First-principles data

With DFT-r2SCAN, we obtain for rock-salt strontium polonide a relative energy of the zinc-blende phase of 316 meV/atom.